one Fe interstitial in carbon-doped oxide (SiCOH) with one in four bridges being CH₂, charge 0, mean over cells by PBEsol on r2SCAN geometries (remark: not checked against measurements; the glass is a bond-switching model; a lower path may be missing) => barrier to migrate 10 Å from its lowest site 2.01 eV
interstitially incorporated Ni in amorphous As₂Se₃, charge 0, mean over cells by HSE06 on r2SCAN geometries (remark: not checked against measurements; a learned potential made the glass; the guest binds to a flaw of the glass in some cells; an electronic state is unsure) => barrier to migrate 10 Å from its lowest site 1.43 eV
an extra Ag atom in amorphous SiBCN with 8% H, charge +1, mean over cells by PBEsol on r2SCAN geometries (remark: not checked against measurements; the glass is a bond-switching model; the guest binds to a flaw of the glass in some cells; the glass settles at the lowest site, which raises the barrier) => barrier to migrate 10 Å from its lowest site 1.54 eV
interstitially incorporated Ni in amorphous SnO₂, charge +3, mean over cells by r2SCAN+rVV10 on r2SCAN geometries (remark: not checked against measurements; a learned potential made the glass; a saddle is unconfirmed; a lower path may be missing) => barrier to migrate 10 Å from its lowest site 3.17 eV
interstitially incorporated Li in amorphous HfO₂, charge +1, mean over cells by PBEsol on r2SCAN geometries (remark: not checked against measurements; a learned potential made the glass; a lower path may be missing) => barrier to migrate 10 Å from its lowest site 1.83 eV
one Ir interstitial in carbon-doped oxide (SiCOH) with one in four bridges being CH₂, charge +1, mean over cells by r2SCAN+rVV10 on r2SCAN geometries (remark: not checked against measurements; the glass is a bond-switching model; a saddle is unconfirmed; a lower path may be missing) => barrier to migrate 10 Å from its lowest site 4.04 eV
interstitial Ni atom in hydrogenated amorphous carbon (a-C:H) containing 36 at.% H, charge 0, mean over cells by PBEsol on r2SCAN geometries (remark: not checked against measurements; the glass is a bond-switching model; a lower path may be missing) => barrier to migrate 10 Å from its lowest site 2.63 eV
single Ir interstitial in H-free a-SiOC containing 9% C, charge 0, mean over cells by r²SCAN (remark: not checked against measurements; the glass is a bond-switching model) => barrier to migrate 10 Å from its lowest site 2.54 eV
interstitially incorporated Zn in amorphous WO₃, charge +2, mean over cells by r2SCAN+rVV10 on r2SCAN geometries (remark: not checked against measurements; a learned potential made the glass; may be too low, as a lower state was found; a lower path may be missing) => barrier to migrate 10 Å from its lowest site 1.51 eV
an extra Ca atom in amorphous ZrO2, charge +2, mean over cells by HSE06 on r2SCAN geometries (remark: not checked against measurements; a learned potential made the glass; a lower path may be missing) => barrier to migrate 10 Å from its lowest site 4.05 eV
an extra Ru atom in amorphous CaMgSi2O6, charge 0, mean over cells by r2SCAN+rVV10 on r2SCAN geometries (remark: not checked against measurements; a learned potential made the glass) => barrier to migrate 10 Å from its lowest site 2.50 eV
interstitially incorporated Ni in amorphous HfSiO₄, charge +1, mean over cells by r²SCAN (remark: not checked against measurements; a learned potential made the glass) => barrier to migrate 10 Å from its lowest site 1.08 eV
interstitially incorporated Mo in amorphous Ta₂O₅, charge +5, mean over cells by r2SCAN+rVV10 on r2SCAN geometries (remark: not checked against measurements; a learned potential made the glass; a lower path may be missing; a saddle is unconfirmed) => barrier to migrate 10 Å from its lowest site 3.28 eV
interstitial W impurity in carbon-doped silicon oxide (SiCOH) with 2 CH3 per 3 Si, charge 0, mean over cells by DD-PBE0 on r2SCAN geometries (remark: not checked against measurements; the glass is a bond-switching model; an electronic state is unsure; a saddle is unconfirmed; a lower path may be missing; charge or spin leaves the guest in some cells) => barrier to migrate 10 Å from its lowest site 5.67 eV
interstitially incorporated Co in amorphous Al₃O₃N, charge +1, mean over cells by r²SCAN (remark: not checked against measurements; a learned potential made the glass; a lower path may be missing) => barrier to migrate 10 Å from its lowest site 2.28 eV
interstitially incorporated Mo in amorphous MgAl₂O₄, charge 0, mean over cells by r2SCAN+rVV10 on r2SCAN geometries (remark: not checked against measurements; a learned potential made the glass; charge or spin leaves the guest in some cells; an electronic state is unsure; a lower path may be missing) => barrier to migrate 10 Å from its lowest site 3.39 eV
a-SiO₂ with one OH per six Si and one extra La atom, charge +1, mean over cells by DD-PBE0 on r2SCAN geometries (remark: not checked against measurements; the glass is a bond-switching model; a saddle is unconfirmed; a lower path may be missing) => barrier to migrate 10 Å from its lowest site 4.80 eV
interstitially incorporated W in amorphous Zr₂Al₂O₇, charge 0, mean over cells by DD-PBE0 on r2SCAN geometries (remark: not checked against measurements; a learned potential made the glass; an electronic state is unsure; a lower path may be missing) => barrier to migrate 10 Å from its lowest site 3.56 eV
interstitial Ni impurity in carbon-doped silicon oxide (SiCOH) with 2 CH3 per 3 Si, charge +1, mean over cells by r2SCAN+rVV10 on r2SCAN geometries (remark: not checked against measurements; the glass is a bond-switching model) => barrier to migrate 10 Å from its lowest site 0.92 eV
interstitially incorporated Sn in amorphous TiO₂, charge +4, mean over cells by r2SCAN+rVV10 on r2SCAN geometries (remark: not checked against measurements; a learned potential made the glass; a lower path may be missing) => barrier to migrate 10 Å from its lowest site 3.06 eV
an extra Ir atom in amorphous WO3, charge +3, mean over cells by DD-PBE0 on r2SCAN geometries (remark: not checked against measurements; a learned potential made the glass; a saddle is unconfirmed; the glass settles at the lowest site, which raises the barrier; may be too low, as a lower state was found; a lower path may be missing) => barrier to migrate 10 Å from its lowest site 4.02 eV
interstitial Mo in a-SiCN:H with 21 at.% H, charge +1, mean over cells by PBEsol on r2SCAN geometries (remark: not checked against measurements; the glass is a bond-switching model; an electronic state is unsure; the guest binds to a flaw of the glass in some cells; charge or spin leaves the guest in some cells) => barrier to migrate 10 Å from its lowest site 4.82 eV
interstitially incorporated Mo in amorphous Zr₂Al₂O₇, charge +3, mean over cells by r2SCAN+rVV10 on r2SCAN geometries (remark: not checked against measurements; a learned potential made the glass; a lower path may be missing) => barrier to migrate 10 Å from its lowest site 4.93 eV
single Co interstitial in densified amorphous SiO₂, charge +1, mean over cells by HSE06 on r2SCAN geometries (remark: not checked against measurements; the glass is a bond-switching model) => barrier to migrate 10 Å from its lowest site 0.66 eV
an extra Ru atom in amorphous La2Hf2O7, charge 0, mean over cells by r2SCAN+rVV10 on r2SCAN geometries (remark: not checked against measurements; a learned potential made the glass) => barrier to migrate 10 Å from its lowest site 2.48 eV
an extra Ni atom in amorphous ZrO2, charge +2, mean over cells by DD-PBE0 on r2SCAN geometries (remark: not checked against measurements; a learned potential made the glass; a lower path may be missing) => barrier to migrate 10 Å from its lowest site 3.07 eV
an extra In atom in amorphous La2O3, charge +1, mean over cells by HSE06 on r2SCAN geometries (remark: not checked against measurements; a learned potential made the glass; a lower path may be missing; the glass settles at the lowest site, which raises the barrier) => barrier to migrate 10 Å from its lowest site 3.27 eV
an extra Ni atom in amorphous InGaZnO4, charge +2, mean over cells by HSE06 on r2SCAN geometries (remark: not checked against measurements; a learned potential made the glass) => barrier to migrate 10 Å from its lowest site 2.21 eV
an extra Rh atom in borosilicate glass with four B to 15 Si, charge +1, mean over cells by r²SCAN (remark: not checked against measurements; the glass is a bond-switching model) => barrier to migrate 10 Å from its lowest site 0.56 eV
single Ge interstitial in amorphous sp² BN, charge 0, mean over cells by HSE06 on r2SCAN geometries (remark: not checked against measurements; the glass is a bond-switching model; the guest binds to a flaw of the glass in some cells; a lower path may be missing; the glass settles at the lowest site, which raises the barrier; may be too low, as a lower state was found) => barrier to migrate 10 Å from its lowest site 3.88 eV
interstitially incorporated Na in amorphous HfAl₂O₅, charge +1, mean over cells by DD-PBE0 on r2SCAN geometries (remark: not checked against measurements; a learned potential made the glass; a lower path may be missing) => barrier to migrate 10 Å from its lowest site 2.32 eV
interstitially incorporated Rh in amorphous Si₄O₅N₂, charge 0, mean over cells by DD-PBE0 on r2SCAN geometries (remark: not checked against measurements; a learned potential made the glass) => barrier to migrate 10 Å from its lowest site 2.67 eV